Calculated properties

Calculations on LiScPdSn [F-43m] with r²SCAN+D3(BJ) yield a directionally averaged hole effective mass (harmonic mean) of 0.326 m₀. With PBEsol+U, we obtain for the (11-20) surface of LiCrSe2 [R-3m] (14.6 Å film) a magnetization M of 0.75 μB/atom. With rMS-RPBEl, we obtain for Hf substituting for Zr (next to 6 N) in Zr3Ti3C2N4 [Pmm2] (8.33% Hf) a N(E) within ~0.4 eV of E_F of 0.323 states/eV per atom. With MS-B86bl, we obtain for In substituting for Si in Ti5Si3 [P63/mcm] (1 in 12) (remark: doubtful: it includes the strain energy of another functional's geometry) a substitutional energy of 2.05 eV. Calculations on a neutral S vacancy defect (site 1 of 2) in TiMo3S2Te6 [P3m1] (36-atom cell, chemical potentials of the pure elements) with HSE (remark: doubtful: it includes the strain energy of another functional's geometry) yield an E_form of 2.88 eV. Calculations on Ta substituting for W (6-fold site) in HfW2 [P63/mmc] (1 in 24) with GGA-PBEsol yield a N(E) within ~0.4 eV of E_F of 0.566 states/eV per atom. Calculations on a Cr atom occupying an Ag lattice site (site 1 of 2) in Ag3PS4 [Pmn21] (1 out of 12) with HSE yield a lattice constant a of 7.721 Å, a b of 6.879 Å, a lattice constant c of 6.578 Å, an average bond length at the dopant site (4 nearest neighbors) of 2.516 Å and a change in average atomic volume of -0.705 %. Calculations on the (100) surface of HfNb2Si2 [P4/mbm] (10.2 Å thick) with vdW-DF-C09 yield a WF of 3.86 eV. Calculations on Ba4Ca2FeRuSe12 [C2/m] with PET-OMat-S (machine-learned potential) yield a formation energy of -1.13 eV per atom. Calculations on Na9Ag3Sb4O16 [P2] with SevenNet-0 (machine-learned potential) yield a Debye characteristic temperature from elastic data of 306.2 K. With r²SCAN, we obtain for a neutral Y vacancy defect in Y2Sc2CSb2 [I4/mmm] (35-atom cell, chemical potentials of the pure elements) an E_form of 1.88 eV. Calculations on a neutral Sn-on-Ag antisite in LaAg2Sn2 [I4/mmm] (25-atom cell, chemical potentials of the pure elements) with SevenNet-0 (machine-learned potential) yield an E_form of 0.10 eV.